1. MgIn2Ti(BO3)4 in P-1: HSE06 hybrid DFT volume 9.8 Å^3/atom
2. Mo1 O6 Rh1 Y1 in P2<sub>1</sub>/c: r2SCAN meta-GGA volume 11.7 Å^3/atom
3. Mn1 Si5 Th3 in Fdd2: r2SCAN meta-GGA volume 20.6 Å^3/atom
4. Al1 Bi1 O16 Sn6 in Cm: r2SCAN meta-GGA volume 11.9 Å^3/atom
5. AgAl7F24 in P-1: r2SCAN0 volume 10.8 Å^3/atom
6. Ca1 N16 O24 U1 Zr22 in P1: r2SCANh volume 14.4 Å^3/atom
7. Ba12 O17 Ru3 in Immm: r2SCAN meta-GGA volume 18.1 Å^3/atom
8. Bi2 Br2 Sn1 in R-3m: HSE06+D3 volume 33.6 Å^3/atom
9. Al2 Ho5 Ir2 Tm3 in F-43m: r2SCAN meta-GGA volume 24.7 Å^3/atom
10. Cu4Be3Sn in P4/nmm: r2SCAN+rVV10 volume 12.1 Å^3/atom
11. SrMnSeO6 in P312: r2SCAN+U volume 12.6 Å^3/atom
12. Ba1 F5 In1 in P2<sub>1</sub>/c: r2SCAN meta-GGA volume 16.2 Å^3/atom
13. F15 H12 In2 Mg1 N3 Zn4 in C2: r2SCAN meta-GGA volume 9.3 Å^3/atom
14. MgTiTeO6 in P321: r2SCAN meta-GGA volume 10.7 Å^3/atom
15. In10 Mg1 S6 Se10 in R-3m: r2SCAN+rVV10 volume 25.0 Å^3/atom
16. Bi1 Cl3 S3 in P-3: r2SCAN meta-GGA volume 31.9 Å^3/atom